Calculated properties

[r2SCAN+rVV10] Ni2PdS4 (Imma): plasma frequency along a = 2.36 eV, plasma frequency along b = 2.68 eV, plasma frequency along c = 2.51 eV, highest plasma frequency of any direction = 2.68 eV
[r²SCAN] orthorhombic Ca3Bi2O7 (#36): plasma frequency along a = 0.11 eV, plasma frequency along b = 2.14 eV, plasma frequency along c = 2.94 eV
[r2SCAN+rVV10] monoclinic HgTi5S8 (#12): plasma frequency along a = 1.51 eV, plasma frequency along b = 1.94 eV, plasma frequency along c = 0.85 eV, highest plasma frequency of any direction = 1.94 eV
[r2SCAN+rVV10] rhombohedral Bi2Ge3Te6 (#160): plasma frequency along a = 0.86 eV, plasma frequency along b = 0.86 eV, plasma frequency along c = 0.72 eV, highest plasma frequency of any direction = 0.86 eV
[r2SCAN+rVV10] rock salt CdTe: plasma frequency along a = 3.27 eV, plasma frequency along b = 3.27 eV, plasma frequency along c = 3.27 eV, highest plasma frequency of any direction = 3.27 eV
[r2SCAN+rVV10] monoclinic Tc3Tl2S2 (#12): plasma frequency along a = 2.40 eV, plasma frequency along b = 3.15 eV, plasma frequency along c = 1.32 eV, highest plasma frequency of any direction = 3.15 eV
[r2SCAN+rVV10] AgBi3 (Imm2): plasma frequency along a = 7.05 eV, plasma frequency along b = 4.88 eV, plasma frequency along c = 5.67 eV, highest plasma frequency of any direction = 7.05 eV
[r2SCAN+rVV10] monoclinic Tl2Sb3Te6 (#12): plasma frequency along a = 2.42 eV, plasma frequency along b = 2.77 eV, plasma frequency along c = 2.53 eV, highest plasma frequency of any direction = 2.77 eV
[r2SCAN+rVV10] orthorhombic Y2Ni2Sn (#71): plasma frequency along a = 4.00 eV, plasma frequency along b = 2.85 eV, plasma frequency along c = 3.79 eV, highest plasma frequency of any direction = 4.00 eV
[r2SCAN+rVV10] rhombohedral InGeTe2 (#166): plasma frequency along a = 5.00 eV, plasma frequency along b = 5.00 eV, plasma frequency along c = 5.27 eV, highest plasma frequency of any direction = 5.27 eV
[r2SCAN+rVV10] 1T-HfTe2 (#164): plasma frequency along a = 1.37 eV, plasma frequency along b = 1.37 eV, plasma frequency along c = 0.51 eV, highest plasma frequency of any direction = 1.37 eV
[r2SCAN+rVV10] cubic MgCu2 (#227): plasma frequency along a = 7.86 eV, plasma frequency along b = 7.86 eV, plasma frequency along c = 7.86 eV, highest plasma frequency of any direction = 7.86 eV
[r2SCAN+rVV10] BaScPd2 (Pmmn): plasma frequency along a = 3.12 eV, plasma frequency along b = 3.62 eV, plasma frequency along c = 2.48 eV, highest plasma frequency of any direction = 3.62 eV
[r2SCAN+rVV10] tetragonal Pd4Pt5 (#139): plasma frequency along a = 6.71 eV, plasma frequency along b = 6.71 eV, plasma frequency along c = 6.69 eV, highest plasma frequency of any direction = 6.71 eV
[r2SCAN+rVV10] trigonal SbTe2 (#164): plasma frequency along a = 4.87 eV, plasma frequency along b = 4.87 eV, plasma frequency along c = 4.93 eV, highest plasma frequency of any direction = 4.93 eV
[r2SCAN+rVV10] trigonal Pb2Bi2Te5 (#164): plasma frequency along a = 1.08 eV, plasma frequency along b = 1.08 eV, plasma frequency along c = 0.52 eV, highest plasma frequency of any direction = 1.08 eV